At the DFT (r2SCAN) level, tetragonal Co3Pt4Cu (P4/mmm, #123) shows an average DOS within approximately ±0.2 eV of the Fermi level of 0.693 states/eV per atom, a spin polarisation near the Fermi level of -55.27 %, a VRH shear modulus G of 89.96 GPa, a Hill-averaged Young's modulus of 238.3 GPa, an elastic modulus C11 of 436.1 GPa and an elastic modulus C12 of 94.28 GPa.

According to hybrid DFT (HSE06), monoclinic Mn3Ni7 (C2/m, #12) (remark: not the ground state) has an average DOS within approximately ±0.2 eV of the Fermi level of 0.247 states/eV per atom, a spin polarisation near the Fermi level of -14.40 % and a largest local spin magnetic moment μ_spin of 3.934 Bohr magnetons.

At the DFT-PBEsol level, L12 TiPt3 (Pm-3m, #221) (-3% uniaxial strain along [110], other dimensions held) (remark: doubtful) shows an average DOS within approximately ±0.2 eV of the Fermi level of 0.450 states/eV per atom and a Fermi velocity averaged over the Fermi surface of 2.537 10⁵ m/s.

According to DFT (LDA), tetragonal Co2RuNi2Al5 (P4mm, #99) (-3% uniaxial strain along [001]) has an average DOS within approximately ±0.2 eV of the Fermi level of 0.451 states/eV per atom, a spin polarisation near the Fermi level of -0.84 % and a largest local spin magnetic moment μ_spin of 0.181 Bohr magnetons.

According to DFT-PBEsol, monoclinic Cr2Rh2CoNi (Pm, #6) has an average DOS within approximately ±0.2 eV of the Fermi level of 1.142 states/eV per atom.

At the TM level, CoCu5Pd3 (Imm2) (at 20 GPa) (remark: doubtful: the cells may be in different spin or electronic states, so their differences needn't come from the stated change) shows an average DOS within approximately ±0.2 eV of the Fermi level of 0.638 states/eV per atom, a spin polarisation near the Fermi level of -51.54 % and a largest local spin magnetic moment μ_spin of 1.731 Bohr magnetons.

According to DFT-PBEsol, tetragonal Ti3MoCoAl5 (P4mm, #99) has an average DOS within approximately ±0.2 eV of the Fermi level of 0.754 states/eV per atom.

According to DFT (r2SCAN), monoclinic Ta2WMo6 (C2/m, #12) (-1% uniaxial strain along [001]) has an average DOS within approximately ±0.2 eV of the Fermi level of 0.468 states/eV per atom, a total energy per atom referenced to zero strain of 1.659 meV atom⁻¹ and a σ_uniaxial (tensile > 0) of -3.172 GPa.